Calculated properties

| Compound | Symmetry | Case | observed | Functional | Result |
|---|---|---|---|---|---|
| cubic Ta2NbOs | Fm-3m | - | - | DFT (r2SCAN) | ρ 16.08 g/cm³; energy relative to the most stable decomposition products 3 meV atom⁻¹; E_coh 7.98 eV/atom; density of states at the Fermi level 0.45 per eV per atom |
| cubic yttrium hexaboride(1 1 0) slab | Pm-3m | - | YB6 (Pm-3m): work function 2.2 eV | DFT (r2SCAN) | WF 3.8 eV |
| Ta2As4O11 | P-1 | - | - | DFT (r2SCAN) | ρ 5.58 g/cm³; energy relative to the most stable decomposition products 36 meV atom⁻¹; E_coh 5.43 eV/atom |
| Mg5ZnO6 | C2/m | interstitial Mg | - | the study of a defect in DD-RSH-CAM (on r2SCAN's structures) | DD-RSH-CAM donor transition level below the conduction band minimum 1.00 eV; depth of the deepest CTL from the closest band edge (DD-RSH-CAM functional) 1.33 eV |
| ScTiGe4 | Amm2 | - | - | DFT (r2SCAN) | bulk modulus K 99 GPa |
| zinc-blende gallium(III) arsenide | - | - | electronic permittivity 11.1 (square of high-frequency refractive index) | DFT (r2SCAN) | electronic contribution to the dielectric constant from r2SCAN 11.67 |
| orthorhombic ditungsten pentoxide | Cmmm | - | - | DFT (r2SCAN) | maximum atomic magnetic moment μ_max 0.18 μ_B; saturation magnetization 0.00 T; magnitude of the spin polarisation of the Fermi-level density of states 0.00 %; energy change from FM to the most stable non-FM ordering -16 meV per magnetic atom |
| Tb3Si2S8I | C2/c | - | - | DFT (r2SCAN) | E_f -1.6 eV/atom |